Computed values

| crystal | space group | method | bulk modulus [GPa] |
|---|---|---|---|
| HfTa3Si4 | Pmm2 | PET-OMat-S (machine-learned potential) | 158 |
| Sr2BiTaO6 | R-3 | SevenNet-0 (machine-learned potential) | 128 |
| ZrNb3O8 | P2/m | SevenNet-0 (machine-learned potential) | 203 |
| Ta3WC4 | Pm-3m | r2SCAN+D3(BJ)+SOC | 357 |